First-principles data

Task: estimate the r2SCAN result for Hf2N2O (P2).
Answer: energy relative to the P2/c ordering 2.991 meV/atom